Simulation summary

the gas-phase reaction Al(N(CH3)2)2(acac) → Al(N(CH3)2)2 + acac, acac: acetylacetonate; CCSD(T)//PBE0-D3(BJ) (remark: not checked against measurements); ΔH$_{rxn}$ at 298 K: 558.8 kJ/mol
H/Si(100)-(2×1) at one H per dimer atom, reaction Si-H* + Mo(NMe2)4 → Si-Mo(NMe2)3* + HNMe2 (Mo(NMe2)4 = tetrakis(dimethylamido)molybdenum), surface cell area 1.18 nm²; rev-vdW-DF2//r²SCAN+rVV10 (remark: not checked against measurements); ΔE$_{rxn}$ (separated reactants → separated products): -0.50 eV
reduced-density amorphous InGaZnO$_{4}$ (ρ = 5.53 g cm⁻³), O atom (bonded to 1 In, 1 Ga and 1 Zn at 1.83 to 2.11 Å) (the higher in coupling of 2 such), no defects, quench #4; r2SCAN meta-GGA (remark: such values missed their lab check; a learned potential made the glass); ¹⁷O C_Q: 5.36 MHz; asymmetry η$_{Q}$ of the quadrupole coupling tensor: 0.70
dissociative ionization of gaseous GeH$_{3}$(OH) into GeH$_{2}$(OH) + H⁺ + 2 e⁻ by electron impact; B2GP-PLYP-D3(BJ)//ωB97X-D3(BJ) (remark: not checked against measurements); thermochemical threshold E$_{th}$(0 K): 17.04 eV
an O vacancy near the interface of Al2O3 on GaN(0001), 3.2 Å into the amorphous Al2O3 from interface 2, the N face, (000-1), of GaN against Al2O3, at a site bonded to 3 Al, Fermi level at the VBM of GaN, against O2 molecules; r2SCAN meta-GGA (remark: one site in one model; not checked against measurements); defect formation energy in charge state +1: 4.17 eV; defect formation energy in charge state 0: 6.78 eV
a-HfO$_{2}$ (6.7 OH/nm²), F atom (bonded to Hf of the surface) of reacted XeF2 (split into Xe (with no bond to the surface) and 2 × F (on Hf)), 0.84 nm⁻² coverage; HSE06 ΔSCF on r²SCAN+rVV10 geometries (remark: its lab check passed, but had no case like this; one small patch, and a learned potential made the glass; other products may be lower); F 1s core-level binding energy (CLBE, from the surface's pre-adsorption vacuum level, aligned to one measured peak): 687.67 eV
Pb2ZrTiO6 [R3m], As on Zr's site; r2SCAN meta-GGA; d$_{min}$(As–O), q = +1: 1.80 angstrom; distance of the As atom from the lattice site, charge +1: 0.22 angstrom; d$_{min}$(As–O), q = -1: 1.79 angstrom; distance of the As atom from the lattice site, charge -1: 0.32 angstrom
single-atom H adsorbate on the mixed Ni+Si termination of NiSi(111); rev-vdW-DF2; net charge of the adsorbed species by Bader analysis: -0.62 e; adsorption-induced work function shift Δφ for a surface area of 1.16 nm² per adsorbate: -0.01 eV; upper end of the adsorbate's harmonic vibrational spectrum: 2036 cm-1
clean Ru(0001) surface, reaction Hf(NEtMe)4 → C12H31HfN4* + H* (by C-H scission; Hf(NEtMe)4 = tetrakis(ethylmethylamido)hafnium), A = 1.01 nm², P = 10 Pa; transition-state theory on optB88-vdW//r²SCAN+rVV10 (remark: r2SCAN+rVV10 missed its lab check on sticking probabilities; crowded by its periodic images); log10 of the net rate per site in s⁻¹ at 150 °C, for this reaction in the absence of competing ones: 4.1; log10 of the net rate per site in s⁻¹ at 250 °C, for this reaction in the absence of competing ones: 4.1; log10 of the net rate per site in s⁻¹ at 350 °C, for this reaction in the absence of competing ones: 4.0; log10 of the net rate per site in s⁻¹ at 450 °C, for this reaction in the absence of competing ones: 4.0
O vacancy capturing one H in amorphous Ga-Zn-O (Ga:Zn = 2:1), charge state +1, H bonded to Ga (1.65 Å) and Zn (1.69 Å), closest O 2.63 Å away from H; r2SCAN meta-GGA (remark: a learned potential made the glass; this method's wavenumbers just missed their lab check); highest H vibrational frequency in the harmonic approximation: 1792 cm-1; net charge on H by Bader partitioning: -0.46 e
otherwise H-covered Si(001)-2×1, reaction Ge2H6(g) → Ge2H5* + H* (dissociative adsorption; Ge2H5 goes to the Ge atom and H to the Si atom) at the two atoms of one dimer (bare Si and bare Ge), 2.36 nm² cell; transition-state theory on HSE06-D3(BJ)//r²SCAN+rVV10 (remark: r2SCAN+rVV10 missed its lab check on barriers); log10(k/s⁻¹) from the adsorbed state at 800 °C: 11.0; log10(k/s⁻¹) from the adsorbed state at 1000 °C: 11.2
a-Al$_{2}$O$_{3}$ (7.2 OH/nm²), Mo(CO)6 adsorbed on a full inhibitor layer of (dimethylamino)trimethylsilane (bound by SiMe3(NMe2) + H* → SiC3H9* + C2H7N; 2.7 per nm²), surface cell area 1.11 nm²; transition-state theory on HSE06-D3(BJ)//r²SCAN+rVV10 (remark: not checked against measurements; one patch of a glass that a learned potential made; the slab has a lower form; with estimated vibrations); molecular desorption activation energy from the local Arrhenius slope at 250 °C: 0.60 eV; log10[k$_{des}$,mol (s⁻¹)] at 150 °C: 9.3; log10[k$_{des}$,mol (s⁻¹)] at 250 °C: 10.7; log10[k$_{des}$,mol (s⁻¹)] at 350 °C: 11.6
C [Fd-3m], interstitial He, in the lowest form on its migration path; DFT (PBEsol) (remark: the same calculation in r2SCAN missed its lab check); isotropic elastic dipole in charge state 0 (positive for lattice expansion): 11.6 eV
gas-phase ion-pair formation e⁻ + AsEt → As⁻ + C2H5⁺ + e⁻; r²SCAN-D4//ωB97X-D3(BJ) (remark: not checked against measurements); thermochemical threshold E$_{th}$(0 K): 9.61 eV
dissociation of Ta(NH)I* into TaNI* and H* on N-terminated ε-TaN(10$\bar{1}$1); r²SCAN+rVV10//rev-vdW-DF2 (remark: this method puts whole depositions too far uphill); reaction energy at infinite separation of the adsorbed species: -0.68 eV
amorphous Ga$_{2}$O$_{3}$, O atom (neighbours Ga at 1.89 Å (which has 4 O), Ga at 2.05 Å (5 O); H at 1.005 Å; 1.01 Å from the defect) at interstitial H (charge 0; as a hydroxyl; nearest metals Ga at 2.1 Å, Ga at 2.4 Å, Ga at 2.6 Å, Ga at 2.9 Å and Ga at 3.4 Å); r2SCAN meta-GGA (remark: a learned potential made the glass; this form is never the stable one in HSE06); site-projected s spin magnetisation (PAW sphere): 0.010 electrons; spin-up minus spin-down p occupancy of the atom's PAW sphere: 0.073 electrons
gas-phase reaction TaH(OEt)4 → Ta(OEt)3 + EtOH; ωB97M-V//PBE0-D3(BJ) (remark: not checked against measurements; the saddle lies below the separated products); one-step enthalpic barrier at 298 K: 233.3 kJ/mol; single-step barrier height in Gibbs free energy at 298 K and 1 bar: 232 kJ/mol; single-step barrier height in Gibbs free energy at 500 K and 1 bar: 231 kJ/mol; single-step barrier height in Gibbs free energy at 700 K and 1 bar: 231 kJ/mol
the gas-phase dissociative ionization e⁻ + SiF → Si⁺ + F + 2 e⁻; CCSD(T)//ωB97X-D3(BJ) (remark: not checked against measurements); thermochemical threshold E$_{th}$(0 K): 14.16 eV
gas-phase reaction [Sc(NHMe)3]2 → 2 Sc(NHMe)3; ωB97M-V//PBE0-D3(BJ) (remark: not checked against measurements); enthalpy of dissociation at 298 K: 248.8 kJ/mol; Gibbs free energy of reaction at 298 K and 1 bar: 190 kJ/mol; Gibbs free energy of reaction at 500 K and 1 bar: 148 kJ/mol; Gibbs free energy of reaction at 700 K and 1 bar: 107 kJ/mol
Cu [Fm-3m], free-standing 0.62 nm thick (111) film, 3 atomic layers, with 9 H atoms/nm² adsorbed in an ordered layer on the top face, 300 K, current along [1-21]; RPBE on rescaled r²SCAN geometries (remark: not checked against measurements); Sharvin conductance per unit width: 6.09 G₀/nm; area-normalized ballistic conductance: 0.742 ×10¹⁵ S/m²; specific ballistic conductance (G/A) divided by its bulk value: 0.691; electrical conductivity normalized to the bulk value for the same constant relaxation time: 0.494; G$_{bal}$/G$_{bal}$,clean along the same crystal direction: 0.663
dissociative ionization of gas-phase NbF$_{4}$(NCO) by electron impact to give NbF$_{3}$(NCO)⁺ + F + 2e⁻; B2GP-PLYP-D3(BJ)//ωB97X-D3(BJ) (remark: not checked against measurements); thermochemical threshold E$_{th}$(0 K): 12.85 eV
amorphous silicon nitride with 20 at.% incorporated H (SiN:H, simulated as Si$_{44}$N$_{62}$H$_{26}$), reaction Si-H + H2O → Si-OH + H2 of one molecule with one Si-H bond, at one 1.48 Å Si–H bond selected for a low transition-state energy, attacked Si coordinated by 1 H and 3 N, leaving H by 1 Si; transition-state theory on r²SCAN+rVV10 (remark: not checked against measurements; the glass is a bond-switching model; other bonds change too; no tunnelling or back reaction); log10 of the pre-exponential factor in s⁻¹ at 25 °C, including the zero-point contribution: 12.5; log10(k/s⁻¹) at 400 °C, with the molecule already next to the bond: -0.8; common logarithm of the rate per bond in s⁻¹ at sorption equilibrium with 1 bar of gas at 400 °C: -2.2; log10 of the pre-exponential factor in s⁻¹ at 400 °C, including the zero-point contribution: 11.8; log10(k/s⁻¹) at 900 °C, with the molecule already next to the bond: 4.3; common logarithm of the rate per bond in s⁻¹ at sorption equilibrium with 1 bar of gas at 900 °C: 0.8
gaseous ScCl2I, name: dichloroiodoscandium; binary-encounter-Bethe (BEB) theory on Hartree-Fock orbitals with an ωB97M-V threshold (remark: not checked against measurements; Hartree-Fock's electronic state may differ from DFT's); total EI cross section (10 eV): 0.00589 Å²; total EI cross section (12 eV): 0.662 Å²; total EI cross section (15 eV): 2.83 Å²; total EI cross section (20 eV): 6.66 Å²; total EI cross section (30 eV): 11.0 Å²; total EI cross section (50 eV): 13.9 Å²
Al6Re [Cmcm], Re vacancy; r2SCAN meta-GGA (remark: not checked against measurements; a lower path may exist; may not be converged with the cell's size); migration volume ΔV$_{m}$ (∥ a): 1.6 Å3; effective attempt frequency ν* from the Vineyard formula, a direction: 57 THz; modulus of the transition state's imaginary vibrational frequency for the jump along the a axis: 1.7 THz
AlRu [#221], unsupported (100) film with a thickness of 1.04 nm, made, conduction along [011] at 300 K, 7 layers of atoms, each face ending in aluminum; PBEsol + non-self-consistent spin-orbit coupling on rescaled r²SCAN geometries (remark: not checked against measurements); G$_{ball}$/W (ΔE$_{F}$ = -0.2 eV): 14.0 G₀/nm; G$_{ball}$/W (ΔE$_{F}$ = -0.1 eV): 12.8 G₀/nm; G$_{ball}$/W (ΔE$_{F}$ = +0.1 eV): 8.37 G₀/nm; G$_{ball}$/W (ΔE$_{F}$ = +0.2 eV): 7.88 G₀/nm
tungsten on the gallium site with added hydrogen near the interface of a-Al$_{2}$O$_{3}$ on a-InGaZnO$_{4}$, d$_{int}$ = 0.5 Å (in a-InGaZnO$_{4}$, from interface #1); HSE06 hybrid DFT (remark: one site in one model; shallow levels aren't counted; the passivant doesn't stay bonded at the defect; includes a wider rearrangement of the stack); Fermi-level-independent charge state in the band gap of amorphous InGaZnO$_{4}$: 4 e
bare Cu(111) versus amorphous HfO2 with 6.7 OH per nm², initial uptake of tetrakis(tert-butoxo)hafnium after the inhibitor butanethiol (100 Pa; a full layer wherever it stays), precursor at 10 Pa; transition-state theory on r²SCAN+rVV10 (no better than guessing on published processes) (remark: this method missed its lab check on sticking probabilities; first steps on ideal surfaces, not a film's selectivity; one patch of a glass that a learned potential made; the limits are for a further step that takes 1 s or no time; this approach missed its lab check on selectivity; uptake on Cu(111) is rough; uptake on HfO2 is rough); lower limit of log_10[R$_{uptake}$(Cu(111))/R$_{uptake}$(HfO$_{2}$)] at 150 °C: -35.0; lower limit of log_10[R$_{uptake}$(Cu(111))/R$_{uptake}$(HfO$_{2}$)] at 250 °C: -28.0; upper limit of log10(R_Cu(111)/R_HfO$_{2}$) for uptake at 150 °C: -20.8; upper limit of log10(R_Cu(111)/R_HfO$_{2}$) for uptake at 250 °C: -16.3
the aqueous cleavage of the Si-N bond of Si(NH2)(OH)2-NH2 (a cluster model of silicon nitride) by F⁻, 3 further explicit waters, etchant at 1 mol/L, associative path; PBE0-D3(BJ)/SMD//B3LYP-D4 (remark: this method missed its lab check; the change with temperature is unreliable; ωB97M-V's Si-N barriers are far below those from measured etch rates); log10 of the per-bond transition state theory rate in s⁻¹ at 80 °C in 1 M etchant: 2.4
ZrO$_{2}$ + 6.25 at.% Gd (cation basis), orthorhombic Pbca, antipolar, with 1.56% of O sites empty to balance the dopant charge, relaxed lattice parameters and positions (zero stress), one Zr$_{30}$Gd$_{2}$O$_{63}$ SQS, no configurational averaging; HSE06 on r²SCAN+rVV10 geometries (remark: not checked against measurements); energy referenced to the polar Pca21 structure: -0.6 meV per formula unit
wurtzite AlN with Be on 4.17% of the cation sites and Sn on 4.17% of the cation sites, stress-free, one quasi-random Al44Be2Sn2N48 cell; r²SCAN+rVV10 (remark: not checked against measurements); a-axis length: 3.110 angstrom; lattice parameter c: 4.985 angstrom
gas-phase dissociative ionization e⁻ + Ta(SiMe3)F4 → Ta(SiMe3)F3⁺ + F + 2 e⁻; B2GP-PLYP-D3(BJ)//ωB97X-D3(BJ) (remark: not checked against measurements); thermochemical threshold E$_{th}$(0 K): 12.69 eV
isolated neutral Si–W diatomic system, zero of energy at infinitely separated atoms, lowest electronic state obtained; scalar-relativistic CCSD(T) (remark: not checked against measurements; lacks spin-orbit coupling, which matters here); pair interaction energy at an interatomic distance of 1.6 Å: 5.992 eV; pair interaction energy at an interatomic distance of 2 Å: -2.147 eV; pair interaction energy at an interatomic distance of 2.2 Å: -2.815 eV